Computed values

[PBEsol] HfTaB4 in P6/mmm, on the lattice of HfZrB4: ρph(300 K) in the ab plane = 7.819 micro-ohm cm, c-axis resistivity due to electron-phonon scattering at 300 K = 9.314 micro-ohm cm, EPC constant λ = 0.430, electron mean free path at 300 K = 11.78 nm
[r2SCAN] Hf2Ge2SeS in P4mm: mass density = 9.367 g/cm³, mean nearest-neighbor separation = 2.696 angstrom, average distance from Se to its 5 nearest neighbors = 2.775 angstrom, average distance from S to its 5 nearest neighbors = 2.770 angstrom
[r2SCAN] SrMn2Bi2 in I4/mmm, at 0.5 GPa: largest on-site spin moment = 4.335 μB
[r2SCAN] CsLiHfF6 in P312: mean atomic volume = 18.5 Å³ per atom